An O atom (bonded to 3 In and 1 Zn; 2.86 Å from the defect) at an O vacancy (charge +2; the missing O was bonded to 2 In and 1 Zn; nearest metals In at 2.3 Å, Zn at 2.4 Å, In at 2.6 Å, Zn at 2.9 Å and In at 3.1 Å) in amorphous 4:1:1 indium-gallium-zinc oxide was studied in HSE06 on r2SCAN geometries (remark: such values missed their lab check; a learned potential made the glass), where its ¹⁷O C_Q equals -1.84 MHz.

Within LAK on r2SCAN geometries, an O atom (neighbours Zn at 1.96 Å (which has 4 O), In at 2.06 Å (5 O), In at 2.09 Å (6 O); 2.58 Å from the defect) at an O vacancy with two H 4.3 Å away (charge 0; as two H on metals; the missing O was bonded to 4 In; the metals nearest to the vacant site are In at 2.2 Å, In at 2.7 Å, In at 2.7 Å, In at 2.9 Å and Zn at 3.0 Å) in a-InZnO (In:Zn = 1:2) (remark: such values missed their lab check; a learned potential made the glass; includes a lasting rearrangement of the glass; the sign means little, as η is near 1) is found to have a ¹⁷O C_Q of 3.43 MHz and a ηQ of 0.84.

Within HSE06 on r2SCAN geometries, an O atom (bonded to 3 Ga; 2.97 Å from the defect) at an O vacancy (charge +2; the missing O was bonded to 3 Ga; nearest metals Ga at 1.9 Å, Ga at 2.6 Å, Ga at 2.8 Å, Ga at 3.0 Å and Ga at 3.0 Å) in amorphous Ga-Zn oxide (Ga:Zn = 5:1) (remark: such values missed their lab check; a learned potential made the glass; includes a lasting rearrangement of the glass) is found to have a ¹⁷O C_Q of 5.24 MHz.

Within DFT (r2SCAN), an O atom (bonded to 4 Zn at 1.89 to 2.02 Å) in amorphous In-Zn oxide (In:Zn = 1:5) (defect-free, quenched sample 3) (remark: such values missed their lab check; a learned potential made the glass) is found to have a ¹⁷O C_Q of 1.44 MHz and a ηQ of 0.86.